Calculated properties

Q: What does PBEsol give for CdZnSe2 [P3m1]?
A: The atomic volume is 25 Å3/atom.

Task: estimate the PBE+D3(BJ) result for a neutral Se vacancy (next to 3 Cd and 1 Zn) in CdZn3S2Se2 [P3m1] (32-atom cell, from the pure elements) (remark: doubtful: it includes the strain energy of another functional's geometry).
Answer: formation energy E_f 1.4 eV

Task: estimate the PET-MAD-S 1.6 (machine-learned potential) result for Rb4PdPtCl8 [I4/mmm].
Answer: atomic volume 32 Å3/atom

Q: What does LAK give for the Pb₃S₂Se(112̄0) surface [P3̄m1, #164] (4.2 Å film)?
A: The E_vac − E_CBM is 2.9 eV.